- I-covered Ge(100) at 6.3 I atoms/nm², starting from the clean p(2×2) buckled-dimer surface, in-plane supercell area: 1.28 nm2: r²SCAN+rVV10 number of broken back bonds per cell 0
- anatase TiO2(001) − 3.1 O/nm² + 3.1 S/nm² (exchange on the bare surface), in-plane supercell area: 1.28 nm2: r²SCAN+rVV10 (remark: the starting surface has a lower form) number of broken back bonds per cell 0
- H-covered Ag(111) at a coverage of 4.6 H atoms/nm², starting from the clean surface, in-plane supercell area: 0.86 nm2: r²SCAN+rVV10 number of broken back bonds per cell 0
- initially bare tetragonal SrTiO3(001), TiO2-ended, after adsorbing 0.8 HBr per nm², 1.21 nm² cell: r²SCAN+rVV10 number of broken back bonds per cell 0